Simulation summary

Calculations on CuAg5Au6 [Immm, #71] with EAM (force field) yield a volume of 16 Å³ per atom.